Computed values

Compound & Method & Remark & Energy change of the surface reaction, each species adsorbed on its own [eV] \\
\hline
SiCl(CH3)3* dissociation to Si(CH3)3* + Cl* at the (110) surface of molybdenum & optB88-vdW//rev-vdW-DF2 & not checked against measurements & -1.45 \\